DFT results

Compound, Case, Theory, "Distance from the P atom to its nearest neighbour, Sb (charge +2) [Å]", Displacement of the P atom from the lattice site (charge +2) [Å], "Distance from the P atom to its nearest neighbour, Sb (charge -1) [Å]", Displacement of the P atom from the lattice site (charge -1) [Å]
B3 aluminum antimonide, P_Al defect, HSE06, 2.63, 0.03, 2.58, 1.37